Relaxed structures from a DFT study of these cases:
- Fe on Ga's site with added H near the interface of Si3N4 on the polar faces of GaN
- Fe on Ga's site near the interface of Si3N4 on the polar faces of GaN

They can include metastable forms and reference structures, such as a clean host or a free molecule. Learned potentials proposed many of the starting structures, and made any amorphous part.

A periodic cell (FeGa74H22N146Si50, charge +4), relaxed in r2SCAN:
293
Lattice="11.4786 0 0 -0.4415 11.4701 0 -0.2932 -0.2245 23.9293" pbc="T T T"
H 7.189 10.296 0.023
N 10.149 1.235 0.437
N 0.023 6.636 0.537
N 9.172 4.406 0.68
N 6.976 1.967 0.796
N 3.831 2.717 0.836
N 0.749 3.571 0.836
N 6.12 4.983 0.762
N 2.159 8.864 0.825
N 10.529 9.639 0.769
N 4.291 11.095 0.785
N 1.674 0.448 0.898
N 3.042 5.783 0.911
N 8.288 7.356 0.925
N 5.253 8.085 0.893
N 7.397 10.404 1.005
Ga 8.72 2.505 1.238
Ga 10.114 7.845 1.334
Ga 9.211 10.971 1.289
Ga 0.367 1.699 1.361
Ga 5.682 3.178 1.41
Ga 10.933 4.885 1.409
Ga 4.763 6.273 1.411
Ga 1.755 7.05 1.369
Ga 0.825 10.172 1.374
Ga 6.519 0.276 1.453
Ga 3.386 0.91 1.464
Ga 2.568 4.068 1.461
Ga 7.836 5.563 1.458
Ga 3.908 9.342 1.496
Ga 6.988 8.617 1.562
N 0.336 1.751 3.341
N 8.773 2.514 3.256
N 10.947 4.849 3.327
N 10.09 7.854 3.301
N 9.201 10.936 3.275
N 6.519 0.199 3.409
N 3.459 0.95 3.414
N 5.637 3.263 3.37
N 2.565 4.009 3.398
N 7.859 5.555 3.38
N 4.801 6.32 3.378
N 1.681 7.097 3.352
N 3.896 9.368 3.417
N 0.804 10.131 3.352
N 6.989 8.614 3.47
Ga 10.053 1.236 3.947
Ga 10.513 9.652 3.939
Ga 1.665 0.456 3.971
Ga 6.995 2.002 3.954
Ga 3.889 2.738 4.029
Ga 0.787 3.54 3.959
Ga 9.194 4.272 3.969
Ga 6.089 5.03 4.015
Ga 3.015 5.811 3.976
Ga -0.071 6.614 4.003
Ga 8.339 7.337 4.009
Ga 2.112 8.87 4.016
Ga 7.443 10.428 3.996
Ga 5.216 8.086 4.053
Ga 4.333 11.158 4.059
N 10.041 1.218 5.919
N 6.985 1.99 5.931
N 0.793 3.558 5.91
N 9.2 4.275 5.927
N 3.011 5.807 5.943
N 10.52 9.656 5.911
N 1.648 0.474 5.977
N 3.878 2.733 5.99
N 6.1 5.029 5.962
N -0.082 6.606 5.963
N 8.338 7.348 5.967
N 5.211 8.095 5.993
N 2.11 8.888 5.982
N 7.448 10.413 5.965
N 4.326 11.161 6.013
Ga 0.308 1.79 6.463
Ga 6.553 0.211 6.584
Ga 3.42 0.956 6.614
Ga 8.734 2.499 6.57
Ga 5.653 3.241 6.591
Ga 2.562 4.027 6.586
Ga 10.955 4.814 6.568
Ga 7.87 5.551 6.552
Ga 4.774 6.296 6.593
Ga 1.704 7.083 6.577
Ga 10.093 7.9 6.569
Ga 6.988 8.622 6.566
Ga 3.883 9.368 6.607
Ga 0.781 10.158 6.588
Ga 9.214 10.905 6.567
H 1.163 1.429 8.485
N 0.267 1.91 8.462
N 8.769 2.472 8.532
N 10.962 4.847 8.526
N 7.879 5.563 8.494
N 4.787 6.275 8.544
N 1.718 7.049 8.526
N 6.986 8.62 8.514
N 6.583 0.181 8.557
N 3.42 0.915 8.604
N 5.65 3.213 8.551
N 2.572 3.996 8.556
N 10.122 8.008 8.583
N 3.872 9.347 8.558
N 0.724 10.078 8.639
N 9.302 10.836 8.595
Ga 9.197 4.297 9.125
Ga -0.049 6.619 9.148
Ga 8.306 7.35 9.124
Ga 5.229 8.061 9.143
Ga 10.081 1.211 9.203
Ga 6.996 1.975 9.192
Ga 3.884 2.732 9.242
Ga 0.816 3.625 9.247
Ga 6.123 5.002 9.156
Ga 3.03 5.771 9.199
Ga 2.155 8.757 9.244
Ga 7.45 10.362 9.199
Ga 4.383 11.109 9.183
Fe 10.528 9.659 9.286
Ga 1.993 0.078 9.546
N 9.202 4.329 11.044
N 8.339 7.359 11.027
N 10.082 1.231 11.123
N 6.144 4.968 11.108
N 3.014 5.777 11.146
N -0.05 6.617 11.056
N 5.249 8.032 11.076
N 4.279 11.081 11.121
N 7.003 1.947 11.156
N 3.898 2.728 11.196
N 0.831 3.518 11.23
N 2.157 8.806 11.19
N 10.556 9.712 11.204
N 7.433 10.38 11.152
N 1.743 0.375 11.375
Ga 6.489 0.147 11.72
Ga 8.779 2.56 11.698
Ga 10.954 4.855 11.664
Ga 7.871 5.606 11.717
Ga 4.806 6.236 11.708
Ga 10.085 7.861 11.704
Ga 6.999 8.572 11.707
Ga 5.681 3.205 11.78
Ga 1.686 7.015 11.827
Ga 3.949 9.264 11.77
Ga 3.538 0.955 11.947
Ga 0.35 1.714 11.859
Ga 2.613 4.033 11.928
Ga 9.117 10.997 11.864
Ga 0.939 10.029 12.083
H 0.229 1.513 13.391
N 6.123 -0.013 13.548
H 3.754 1.102 13.509
N 8.96 2.944 13.544
N 10.794 5.199 13.586
N 8.093 5.778 13.629
N 5.02 6.09 13.605
N 10.011 7.832 13.603
N 6.989 8.281 13.591
N 1.419 7.092 13.744
N 4.064 8.667 13.75
N 2.976 4.252 13.815
N 9.054 -0.028 13.911
N 5.599 3.118 13.882
H -0.014 4.536 14.011
N 1.557 9.773 13.97
H 6.574 3.372 14.09
Si 9.153 4.567 14.085
Si 8.411 7.424 14.145
H 4.267 9.602 14.141
Si 5.507 7.601 14.201
Si -0.214 6.832 14.263
Si 4.591 4.635 14.37
H 0.46 2.663 14.462
Si 2.398 8.303 14.491
H 9.352 10.95 14.47
Si 5.651 1.319 14.586
Si 6.988 11.146 14.61
Si 8.862 1.702 14.703
N 0.554 3.409 15.155
N 7.293 1.349 15.28
Si 2.167 3.918 15.288
Si 0.895 10.581 15.26
N 1.536 0.79 15.492
N 10.674 10.636 15.677
N 9.203 4.319 15.751
N 8.483 7.855 15.85
N 4.677 0.472 15.9
N 10.115 1.829 15.902
N 3.35 2.753 15.875
N 5.706 7.635 15.909
N 6.602 10.16 15.925
N -0.38 6.787 16.011
N 4.731 4.825 16.097
Si 10.613 3.455 16.181
N 2.817 8.023 16.178
Si -0.092 0.795 16.283
Si 3.031 1.164 16.267
H 9.029 5.107 16.362
N 1.966 5.26 16.414
Si 7.052 8.576 16.444
Si 9.812 7.579 16.899
Si 4.393 7.918 16.909
N 1.291 10.01 16.892
Si 5.29 10.862 16.914
Si 4.563 3.338 16.988
H 6.462 2.069 17.088
Si 3.465 5.397 17.21
Si 0.498 5.749 17.156
Si -0.362 10.188 17.3
N 4.249 9.577 17.514
N 11.08 4.206 17.619
Si 2.514 9.158 17.608
N 5.703 2.34 17.721
H 6.816 6.031 17.838
N 2.602 1.337 17.918
N 10.305 8.907 17.945
N -0.131 0.307 18.005
N 9.408 6.433 18.097
N 4.08 6.694 18.111
N 6.853 0.107 18.174
N 3.508 3.99 18.198
N 7.092 8.757 18.155
H 2.025 0.606 18.309
N 0.609 6.741 18.593
H 8.745 2.132 18.659
Si 7.936 5.977 18.791
Si 2.675 2.709 18.937
Si 7.377 10.352 18.884
N 9.651 2.197 19.116
Si 10.069 3.874 19.056
Si 5.91 1.252 19.16
N 8.369 4.419 19.344
N 2.116 8.841 19.336
Si 10.369 0.679 19.418
Si 10.576 6.505 19.381
N 8.983 10.668 19.501
Si 10.109 9.3 19.639
Si 6.511 8.124 19.719
Si 4.287 6.275 19.834
Si 1.615 7.26 19.937
N 4.984 -0.088 19.959
N 1.316 3.017 19.975
N 3.837 2.278 20.099
N 10.951 4.97 20.078
N 5.436 4.894 20.156
N 7.516 6.861 20.248
N 2.575 5.853 20.274
N 9.891 7.769 20.326
N 4.905 7.915 20.279
N 6.648 9.747 20.324
N 6.405 2.467 20.357
Si 7.129 4.026 20.439
N 2.144 0.309 20.498
Si 1.15 4.645 20.622
N -0.028 9.872 20.605
Si 1.721 10.054 20.584
Si 3.777 0.724 20.794
Si 4.898 3.36 20.755
Si 4.786 9.72 20.815
N 10.989 0.923 21.136
Si 1.128 1.581 21.057
H -0.395 10.675 21.137
N 0.68 7.354 21.539
Si 8.691 7.362 21.494
H 0.17 8.238 21.522
N 3.135 9.866 21.682
Si 7.262 10.094 21.924
N 8.358 0.284 22.145
N 7.357 4.295 22.172
N 0.784 4.823 22.329
N 8.202 8.739 22.334
N 4.509 3.631 22.407
N 9.547 6.014 22.358
N 5.529 10.14 22.411
H 7.559 0.818 22.511
N 4.075 0.932 22.47
Si 9.798 1.255 22.494
N 1.667 2.28 22.547
N 10.119 3.031 22.511
H 5.485 6.116 22.555
Si -0.168 6.227 22.651
Si 8.962 4.387 22.837
Si 5.781 4.72 22.943
Si 3.426 2.397 23.046
Si 0.372 3.343 23.042
Si 4.05 10.822 22.965
H 1.933 8.636 23.733
H 10.167 9.394 23.676
H 7.928 7.29 23.844
H 5.003 7.921 23.802

A periodic cell (FeGa74H22N146Si50, charge +4), relaxed in r2SCAN:
293
Lattice="11.4786 0 0 -0.4415 11.4701 0 -0.2932 -0.2245 23.9293" pbc="T T T"
H 7.214 10.291 0.021
N 10.155 1.229 0.441
N 0.028 6.624 0.54
N 9.18 4.398 0.687
N 6.987 1.963 0.797
N 3.837 2.711 0.839
N 0.756 3.561 0.839
N 6.125 4.976 0.764
N 2.165 8.852 0.817
N 10.531 9.63 0.771
N 4.294 11.089 0.781
N 1.679 0.441 0.889
N 3.045 5.769 0.916
N 8.291 7.343 0.919
N 5.254 8.074 0.884
N 7.405 10.397 1.007
Ga 8.732 2.494 1.247
Ga 10.119 7.829 1.325
Ga 9.219 10.966 1.297
Ga 6.522 0.27 1.443
Ga 0.374 1.69 1.365
Ga 5.689 3.169 1.41
Ga 10.942 4.87 1.421
Ga 4.766 6.262 1.41
Ga 1.76 7.039 1.369
Ga 0.834 10.163 1.363
Ga 3.388 0.903 1.462
Ga 2.569 4.055 1.474
Ga 7.841 5.551 1.46
Ga 6.99 8.604 1.547
Ga 3.912 9.334 1.488
N 0.345 1.731 3.345
N 8.788 2.495 3.272
N 10.961 4.822 3.342
N 10.097 7.826 3.291
N 0.815 10.118 3.339
N 9.208 10.926 3.288
N 6.519 0.194 3.397
N 3.461 0.941 3.411
N 5.645 3.251 3.37
N 2.561 3.993 3.411
N 7.867 5.539 3.382
N 4.803 6.307 3.377
N 1.685 7.082 3.351
N 3.901 9.357 3.409
N 6.991 8.597 3.454
Ga 10.527 9.623 3.911
Ga 1.671 0.441 3.979
Ga 10.076 1.224 3.977
Ga 7.003 1.99 3.953
Ga 3.896 2.726 4.029
Ga 0.793 3.503 3.996
Ga 9.202 4.259 3.976
Ga 6.093 5.019 4.014
Ga 3.018 5.797 3.979
Ga -0.062 6.59 4.005
Ga 8.343 7.325 4
Ga 5.218 8.074 4.047
Ga 2.119 8.856 4.009
Ga 7.433 10.413 3.969
Ga 4.335 11.149 4.052
N 7 1.981 5.933
N 9.209 4.262 5.936
N 3.014 5.793 5.945
N 10.535 9.607 5.876
N 7.424 10.395 5.936
N 1.668 0.44 5.974
N 10.076 1.187 5.975
N 3.891 2.728 5.983
N 0.799 3.495 5.959
N 6.105 5.024 5.959
N -0.071 6.569 5.968
N 8.338 7.339 5.957
N 5.211 8.085 5.986
N 2.117 8.868 5.973
N 4.332 11.153 6.002
Ga 7.873 5.544 6.545
Ga 9.198 10.837 6.459
Ga 6.549 0.207 6.582
Ga 3.434 0.952 6.618
Ga 0.364 1.723 6.605
Ga 8.752 2.483 6.566
Ga 5.663 3.237 6.587
Ga 2.572 4.013 6.591
Ga 10.971 4.776 6.582
Ga 4.776 6.289 6.592
Ga 1.713 7.071 6.585
Ga 10.1 7.862 6.558
Ga 6.983 8.609 6.557
Ga 3.886 9.365 6.601
Ga 0.784 10.13 6.574
H 10.379 -0.012 8.498
N 8.727 2.543 8.536
N 5.655 3.233 8.545
N 10.988 4.787 8.546
N 7.869 5.598 8.488
N 4.793 6.291 8.543
N 1.729 7.073 8.531
N 6.993 8.647 8.508
N 3.872 9.358 8.547
N 9.319 10.638 8.504
N 6.565 0.199 8.554
N 3.411 0.939 8.584
N 0.377 1.734 8.607
N 2.587 4.015 8.556
N 10.146 7.933 8.571
N 0.707 10.094 8.626
Ga 9.183 4.376 9.136
Ga -0.016 6.574 9.148
Ga 8.304 7.374 9.121
Ga 5.226 8.082 9.136
Ga 6.969 1.986 9.201
Ga 3.89 2.735 9.221
Ga 6.118 5.017 9.159
Ga 3.033 5.793 9.2
Ga 2.143 8.822 9.236
Ga 7.421 10.394 9.195
Ga 4.313 11.134 9.178
Ga 1.681 0.439 9.32
Ga 0.87 3.554 9.257
Fe 10.603 9.54 9.312
Ga 10.129 1.64 9.372
N 8.343 7.374 11.026
N 9.197 4.342 11.057
N 6.144 4.98 11.111
N 3.015 5.792 11.148
N -0.045 6.616 11.058
N 5.255 8.046 11.07
N 7.435 10.401 11.14
N 4.279 11.089 11.11
N 10.063 1.277 11.196
N 6.989 1.962 11.162
N 3.891 2.743 11.176
N 2.161 8.816 11.18
N 10.555 9.716 11.189
N 1.705 0.415 11.278
N 0.833 3.52 11.254
Ga 6.471 0.158 11.717
Ga 10.96 4.859 11.677
Ga 7.864 5.627 11.729
Ga 4.806 6.252 11.707
Ga 10.094 7.858 11.71
Ga 7.001 8.588 11.702
Ga 8.728 2.596 11.754
Ga 5.658 3.217 11.779
Ga 1.689 7.035 11.824
Ga 3.948 9.278 11.756
Ga 3.494 0.952 11.878
Ga 0.382 1.717 11.914
Ga 2.619 4.047 11.928
Ga 9.115 11.004 11.853
Ga 0.973 10.088 12.018
H 3.706 1.09 13.449
H 0.222 1.503 13.436
N 6.12 0 13.547
N 8.941 2.973 13.579
N 10.792 5.215 13.596
N 8.09 5.801 13.638
N 5.024 6.105 13.604
N 10.014 7.849 13.605
N 6.991 8.303 13.588
N 1.419 7.112 13.742
N 4.067 8.685 13.742
N 2.978 4.271 13.816
N 9.051 -0.012 13.909
N 5.595 3.128 13.879
N 1.558 9.801 13.947
H -0.018 4.552 14.024
H 6.572 3.378 14.082
Si 9.15 4.596 14.109
Si 8.412 7.447 14.147
H 4.271 9.622 14.126
Si 5.507 7.619 14.198
Si -0.21 6.85 14.266
Si 4.594 4.651 14.371
H 0.46 2.675 14.467
Si 2.397 8.33 14.478
H 9.35 10.965 14.467
Si 5.649 1.329 14.587
Si 6.985 11.156 14.608
Si 8.857 1.715 14.72
N 0.555 3.423 15.157
Si 0.893 10.595 15.245
N 7.288 1.356 15.286
Si 2.17 3.93 15.287
N 1.532 0.803 15.494
N 10.672 10.649 15.673
N 9.209 4.344 15.772
N 4.676 0.482 15.897
N 10.115 1.843 15.909
N 3.352 2.763 15.87
N 5.708 7.647 15.906
N 8.486 7.871 15.851
N 6.602 10.17 15.923
N -0.376 6.801 16.014
N 4.735 4.835 16.098
Si 10.617 3.468 16.187
N 2.821 8.039 16.168
Si -0.092 0.806 16.285
Si 3.029 1.175 16.265
H 9.052 5.129 16.391
N 1.97 5.274 16.412
Si 7.053 8.587 16.444
Si 9.814 7.591 16.901
Si 4.393 7.928 16.904
N 1.291 10.018 16.88
Si 5.291 10.873 16.912
Si 4.561 3.347 16.986
H 6.462 2.079 17.089
Si 3.469 5.405 17.211
Si 0.504 5.761 17.157
Si -0.359 10.196 17.294
N 4.248 9.588 17.51
N 11.09 4.216 17.624
Si 2.512 9.169 17.601
N 5.701 2.346 17.721
H 6.821 6.036 17.839
N 2.603 1.346 17.916
N 10.309 8.917 17.945
N -0.128 0.314 18.005
N 9.411 6.441 18.097
N 4.081 6.705 18.108
N 6.854 0.116 18.174
N 3.509 3.999 18.198
N 7.093 8.765 18.155
H 2.023 0.616 18.306
N 0.613 6.75 18.594
H 8.748 2.141 18.669
Si 7.94 5.983 18.793
Si 2.68 2.717 18.937
Si 7.38 10.361 18.884
N 9.658 2.205 19.119
Si 10.076 3.881 19.06
Si 5.909 1.259 19.159
N 8.376 4.426 19.347
N 2.117 8.849 19.331
Si 10.373 0.685 19.419
Si 10.581 6.512 19.382
N 8.986 10.675 19.502
Si 10.113 9.308 19.64
Si 6.515 8.131 19.719
Si 4.291 6.281 19.832
Si 1.619 7.267 19.938
N 4.987 -0.084 19.958
N 1.322 3.022 19.977
N 3.845 2.282 20.095
N 10.957 4.978 20.081
N 5.44 4.9 20.158
N 7.52 6.867 20.248
N 2.58 5.861 20.275
N 9.895 7.775 20.326
N 4.909 7.921 20.278
N 6.652 9.754 20.323
N 6.411 2.474 20.355
Si 7.135 4.032 20.441
N 2.148 0.314 20.496
Si 1.156 4.65 20.624
N -0.024 9.878 20.606
Si 1.724 10.06 20.582
Si 3.781 0.729 20.794
Si 4.902 3.366 20.753
Si 4.79 9.724 20.813
N 10.994 0.926 21.137
Si 1.133 1.585 21.058
H -0.39 10.679 21.14
N 0.684 7.357 21.543
Si 8.695 7.367 21.494
H 0.172 8.24 21.527
N 3.137 9.867 21.679
Si 7.265 10.098 21.923
N 8.362 0.287 22.147
N 7.364 4.295 22.175
N 0.79 4.823 22.331
N 8.206 8.744 22.334
N 4.513 3.632 22.408
N 9.551 6.016 22.361
N 5.533 10.142 22.409
H 7.566 0.821 22.518
N 4.08 0.933 22.469
Si 9.804 1.255 22.497
N 1.673 2.281 22.548
N 10.125 3.03 22.515
H 5.492 6.114 22.56
Si -0.163 6.225 22.653
Si 8.969 4.386 22.842
Si 5.787 4.718 22.945
Si 3.431 2.397 23.048
Si 0.379 3.343 23.045
Si 4.052 10.822 22.962
H 1.938 8.618 23.725
H 10.16 9.388 23.678
H 7.931 7.265 23.838
H 4.999 7.905 23.793

A periodic cell (FeGa74H22N146Si50), relaxed in r2SCAN:
293
Lattice="11.4786 0 0 -0.4415 11.4701 0 -0.2932 -0.2245 23.9293" pbc="T T T"
H 7.252 10.298 0.019
N 10.167 1.233 0.439
N 0.039 6.63 0.541
N 9.19 4.406 0.685
N 1.695 0.436 0.834
N 7.001 1.967 0.791
N 3.846 2.717 0.836
N 0.768 3.57 0.834
N 6.14 4.981 0.763
N 2.178 8.857 0.819
N 10.547 9.637 0.774
N 4.311 11.094 0.777
N 3.067 5.776 0.854
N 8.313 7.356 0.924
N 5.277 8.078 0.887
N 7.426 10.404 1.007
Ga 8.745 2.501 1.25
Ga 10.143 7.841 1.343
Ga 9.241 10.973 1.31
Ga 6.539 0.275 1.444
Ga 3.383 0.904 1.448
Ga 0.41 1.682 1.351
Ga 5.7 3.172 1.406
Ga 10.957 4.877 1.419
Ga 4.76 6.262 1.409
Ga 1.793 7.029 1.355
Ga 0.852 10.184 1.373
Ga 2.591 4.088 1.461
Ga 7.854 5.562 1.461
Ga 3.929 9.338 1.48
Ga 7.009 8.615 1.557
N 0.363 1.748 3.325
N 8.805 2.508 3.266
N 10.974 4.836 3.338
N 1.701 7.087 3.338
N 10.117 7.85 3.303
N 0.83 10.126 3.347
N 9.231 10.94 3.289
N 6.546 0.198 3.397
N 3.49 0.952 3.394
N 5.666 3.263 3.365
N 2.578 4.004 3.403
N 7.885 5.553 3.38
N 4.823 6.317 3.378
N 3.926 9.366 3.397
N 7.015 8.613 3.461
Ga 1.695 0.461 3.964
Ga 10.101 1.24 3.984
Ga 7.023 1.997 3.959
Ga 3.912 2.738 4.022
Ga 0.81 3.513 3.995
Ga 9.219 4.269 3.983
Ga 6.112 5.032 4.018
Ga 3.033 5.808 3.978
Ga -0.043 6.606 4.013
Ga 8.366 7.338 4.019
Ga 5.24 8.083 4.05
Ga 2.14 8.858 3.997
Ga 10.544 9.65 3.96
Ga 7.468 10.429 4.004
Ga 4.355 11.158 4.048
N 1.706 0.479 5.93
N 10.104 1.227 5.945
N 7.018 1.988 5.93
N 9.223 4.275 5.935
N 3.029 5.806 5.943
N 2.156 8.867 5.938
N 10.556 9.657 5.918
N 3.914 2.75 5.972
N 0.814 3.516 5.951
N 6.125 5.036 5.959
N -0.058 6.59 5.959
N 8.363 7.349 5.96
N 5.237 8.092 5.981
N 7.471 10.414 5.956
N 4.355 11.16 5.992
Ga 0.849 10.163 6.547
Ga 6.573 0.207 6.595
Ga 3.461 0.973 6.611
Ga 0.388 1.734 6.614
Ga 8.776 2.489 6.588
Ga 5.685 3.246 6.589
Ga 2.583 4.025 6.595
Ga 10.986 4.798 6.591
Ga 7.895 5.557 6.562
Ga 4.79 6.299 6.595
Ga 1.72 7.09 6.585
Ga 10.126 7.902 6.61
Ga 7.013 8.623 6.571
Ga 3.91 9.369 6.602
Ga 9.244 10.909 6.605
N 8.772 2.482 8.543
N 5.675 3.235 8.541
N 10.991 4.806 8.546
N 7.877 5.553 8.5
N 4.781 6.279 8.544
N 1.714 7.091 8.53
N 6.972 8.61 8.511
N 3.909 9.354 8.543
N 0.987 10.195 8.492
N 9.214 10.894 8.548
N 6.543 0.194 8.559
N 3.462 0.981 8.567
N 0.391 1.729 8.591
N 2.576 4.017 8.554
N 10.098 7.936 8.552
H 0.038 9.926 8.815
Ga 9.209 4.293 9.128
Ga -0.065 6.633 9.142
Ga 8.313 7.339 9.126
Ga 5.227 8.07 9.138
Ga 10.101 1.194 9.201
Ga 7 1.975 9.188
Ga 3.904 2.756 9.212
Ga 0.829 3.52 9.237
Ga 6.125 5.012 9.156
Ga 3.006 5.796 9.196
Ga 2.165 8.844 9.218
Ga 7.414 10.385 9.191
Ga 4.315 11.142 9.171
Ga 1.724 0.471 9.275
Fe 9.819 9.494 9.646
N 10.054 1.234 11.145
N 9.193 4.333 11.055
N 6.129 4.977 11.109
N 2.998 5.799 11.143
N -0.063 6.626 11.063
N 8.329 7.348 11.051
N 5.24 8.043 11.077
N 4.263 11.092 11.11
N 1.708 0.425 11.25
N 6.985 1.96 11.158
N 3.888 2.753 11.169
N 0.823 3.52 11.237
N 2.139 8.829 11.172
N 7.406 10.403 11.18
N 10.526 9.743 11.375
Ga 6.453 0.162 11.722
Ga 8.768 2.56 11.698
Ga 10.957 4.857 11.652
Ga 7.856 5.6 11.727
Ga 4.79 6.249 11.705
Ga 6.994 8.583 11.706
Ga 3.926 9.28 11.75
Ga 0.345 1.704 11.849
Ga 5.657 3.212 11.774
Ga 1.671 7.049 11.817
Ga 10.083 7.855 11.762
Ga 3.476 0.961 11.862
Ga 2.598 4.049 11.922
Ga 9.088 11.025 11.946
Ga 0.916 10.101 11.996
H 3.737 1.114 13.441
H 0.215 1.512 13.389
N 6.091 0 13.556
N 8.941 2.942 13.554
N 10.792 5.19 13.588
N 8.075 5.763 13.644
N 5.007 6.097 13.601
N 9.992 7.805 13.647
N 6.981 8.273 13.597
N 1.4 7.121 13.742
N 4.056 8.676 13.743
N 2.947 4.268 13.799
N 5.573 3.129 13.867
N 9.018 -0.011 13.955
H -0.016 4.523 14.003
N 1.57 9.81 13.959
H 6.546 3.379 14.084
Si 9.149 4.563 14.087
H 4.26 9.614 14.124
Si 8.391 7.406 14.159
Si 5.491 7.604 14.196
Si -0.215 6.823 14.274
Si 4.552 4.644 14.355
H 0.446 2.648 14.456
Si 2.381 8.332 14.482
H 9.316 10.961 14.509
Si 5.589 1.33 14.586
Si 6.946 11.172 14.628
Si 8.827 1.716 14.725
N 0.55 3.389 15.155
N 7.248 1.37 15.29
Si 2.173 3.897 15.267
Si 0.893 10.589 15.25
N 1.517 0.797 15.507
N 10.666 10.636 15.677
N 3.367 2.728 15.848
N 9.203 4.316 15.754
N 4.651 0.45 15.91
N 10.094 1.828 15.916
N 5.69 7.64 15.907
N 8.465 7.848 15.863
N 6.583 10.165 15.931
N -0.388 6.778 16.021
N 4.707 4.824 16.087
Si 10.615 3.451 16.179
N 2.802 8.033 16.171
Si -0.104 0.796 16.284
Si 3.016 1.167 16.283
H 9.04 5.105 16.366
N 1.952 5.246 16.397
Si 7.034 8.578 16.445
Si 9.803 7.575 16.902
Si 4.372 7.918 16.903
N 1.286 10.019 16.895
Si 5.266 10.855 16.924
Si 4.537 3.333 16.982
H 6.423 2.053 17.066
Si 3.447 5.385 17.202
Si 0.502 5.743 17.158
Si -0.366 10.188 17.299
N 4.245 9.567 17.533
N 11.076 4.2 17.618
Si 2.507 9.158 17.604
N 5.695 2.353 17.721
H 6.812 6.036 17.841
N 2.587 1.344 17.93
N 10.301 8.907 17.942
N -0.145 0.306 18.005
N 9.398 6.425 18.093
N 4.064 6.689 18.103
N 6.855 0.112 18.174
N 3.495 3.993 18.198
N 7.085 8.759 18.156
H 2.04 0.605 18.342
N 0.607 6.739 18.592
H 8.744 2.129 18.655
Si 7.927 5.981 18.799
Si 2.67 2.723 18.937
Si 7.373 10.352 18.882
N 9.645 2.196 19.123
Si 10.064 3.877 19.056
Si 5.915 1.267 19.153
N 8.357 4.415 19.338
N 2.107 8.842 19.338
Si 10.364 0.676 19.422
Si 10.568 6.503 19.376
N 8.98 10.663 19.506
Si 10.112 9.288 19.647
Si 6.504 8.117 19.723
Si 4.279 6.268 19.826
Si 1.608 7.26 19.945
N 4.978 -0.073 19.951
N 1.297 3.02 19.965
N 3.813 2.294 20.121
N 10.93 4.969 20.079
N 5.431 4.894 20.166
N 2.568 5.852 20.274
N 7.501 6.853 20.251
N 9.902 7.763 20.32
N 4.896 7.915 20.275
N 6.642 9.746 20.319
N 6.402 2.465 20.37
Si 7.119 4.027 20.439
N 2.144 0.313 20.51
Si 1.127 4.646 20.614
N -0.026 9.882 20.6
Si 1.72 10.057 20.586
Si 3.777 0.734 20.796
Si 4.897 3.361 20.755
Si 4.783 9.729 20.805
N 10.991 0.929 21.137
Si 1.132 1.592 21.056
H -0.386 10.696 21.116
Si 8.697 7.366 21.474
H 0.168 8.228 21.523
N 0.708 7.364 21.564
N 3.14 9.871 21.678
Si 7.263 10.091 21.918
N 8.366 0.281 22.148
N 7.369 4.295 22.175
N 0.778 4.826 22.322
N 8.209 8.742 22.321
N 4.521 3.634 22.413
N 9.55 6.022 22.365
N 5.533 10.142 22.405
H 7.567 0.819 22.505
N 4.082 0.936 22.472
Si 9.806 1.256 22.5
N 1.679 2.298 22.537
N 10.125 3.031 22.519
H 5.502 6.116 22.561
Si -0.159 6.234 22.65
Si 8.974 4.392 22.838
Si 5.792 4.719 22.943
Si 3.433 2.404 23.045
Si 0.385 3.35 23.043
Si 4.056 10.825 22.959
H 1.943 8.629 23.727
H 10.18 9.395 23.683
H 7.962 7.283 23.843
H 5.027 7.906 23.796
